HSE06 ΔSCF on r²SCAN geometries run on amorphous InGaZnO₄ quenched at 3 K/ps, Ga atom (with a share of the trapped electrons; neighbours O at 1.90, 1.94 and 1.97 Å; nearest metal In at 2.71 Å; 1.58 Å from the defect) at an O vacancy holding one H (charge -1; as H on metal; the missing O was bonded to 1 In and 2 Ga; nearest metals Ga at 1.6 Å, In at 1.6 Å, Ga at 2.2 Å, In at 3.1 Å and Ga at 3.6 Å) (remark: not checked against measurements; a learned potential made the glass; metals trap two of the electrons, and in HSE06 such forms are almost never as stable as charge +1; without the cell's charged background, about 0.2 eV higher per unit of positive charge) finished: Ga 2p core-level binding energy shift relative to the Ga average in the defect-free film = -0.48 eV
HSE06 ΔSCF on r²SCAN geometries run on amorphous Ga2O3, Ga atom (neighbours O at 1.85, 1.91 and 1.94 Å; H at 1.58 Å; nearest metal Ga at 2.69 Å; 1.58 Å from the defect) at interstitial H (charge -1; as H on metal; nearest metals Ga at 1.6 Å, Ga at 2.1 Å, Ga at 2.8 Å, Ga at 2.8 Å and Ga at 3.5 Å) (remark: not checked against measurements; a learned potential made the glass; usually not the lowest form at this charge; without the cell's charged background, about 0.2 eV higher per unit of positive charge) finished: Ga 2p core-level binding energy shift relative to the Ga average in the defect-free film = -0.08 eV